First-principles data

Compound; Theory; Remark; Result
aluminum silicon boron oxide glass (Si/(Al+Si+B) = 0.25, B/(Al+Si+B) = 0.05); r²SCAN; a learned potential made the glass; static dielectric constant ε0 7.05
glassy Fe-B-Co (29 at.% B and 29 at.% Co, balance Fe); r²SCAN; a learned potential made the glass; "mass density ρm 7.542 g/cm^3; ⟨CN⟩ 12.0; average bond distance 2.393 angstrom; ΔE_form -0.0285 eV/atom"
aluminum hafnium oxide glass (Hf/(Al+Hf) = 0.39); r²SCAN; a learned potential made the glass; static dielectric constant ε0 12.7
W5TiB4 glass; r²SCAN; a learned potential made the glass; "mass density ρm 13.79 g/cm^3; ΔE_form -0.0709 eV/atom"
amorphous Si93Y7 oxynitride with 69% N; r²SCAN; a learned potential made the glass; static dielectric constant ε0 7.93
Te-Se-Ga glass (18 at.% Se and 13 at.% Ga, balance Te); r2SCAN+rVV10; a learned potential made the glass; "mass density ρm 5.471 g/cm^3; tensile modulus 21.7 GPa; ⟨CN⟩ 2.57; average bond distance 2.693 angstrom; ΔE_form -0.0835 eV/atom"
HfLaON glass (23.6 at.% Hf, 14.4 at.% La, 48.3 at.% O and 13.6 at.% N); r²SCAN; a learned potential made the glass; static dielectric constant ε0 25.2
silicon lanthanum titanium oxide glass (La/(Si+La+Ti) = 0.35, Ti/(Si+La+Ti) = 0.15); r²SCAN; a learned potential made the glass; static dielectric constant ε0 12.3
silicon aluminum lanthanum oxide glass (Al/(Si+Al+La) = 0.35, La/(Si+Al+La) = 0.2); a learned potential; -; "ρ_mass 3.353 g/cm^3; atom density 71.04 atoms/nm³; mean cation co-ordination number 4.694"
amorphous Co31Ni26Fe23B20; r²SCAN; a learned potential made the glass; "mass density ρm 8.043 g/cm^3; ⟨CN⟩ 12.1; average bond distance 2.421 angstrom; ΔE_form 0.00307 eV/atom"
Ge-Se-Si glass (30 at.% Se and 23 at.% Si, balance Ge); r2SCAN with HSE06's shift; "a learned potential made the glass; this method failed a lab check: Tauc gap, between like materials"; calculated Tauc gap 0.933 eV
amorphous Ge42Ga26Se32; r²SCAN; a learned potential made the glass; static dielectric constant ε0 17.5
amorphous Hf85Lu9Si6 oxynitride with 50% N; r2SCAN with HSE06's shift; a learned potential made the glass; "calculated Tauc gap 3.15 eV; refractive index (633 nm) 2.438"
SiBAlON glass (28.7 at.% Si, 4.4 at.% B, 3.7 at.% Al, 50.6 at.% O and 12.6 at.% N); r²SCAN; a learned potential made the glass; static dielectric constant ε0 4.71
titanium zirconium tantalum oxide glass (Zr/(Ti+Zr+Ta) = 0.35, Ta/(Ti+Zr+Ta) = 0.15); r2SCAN with HSE06's shift; a learned potential made the glass; "calculated Tauc gap 4.19 eV; refractive index (633 nm) 2.312"
silicon potassium boron oxide glass (K/(Si+K+B) = 0.3, B/(Si+K+B) = 0.18); r2SCAN with HSE06's shift; a learned potential made the glass; "calculated Tauc gap 6.43 eV; refractive index (633 nm) 1.480"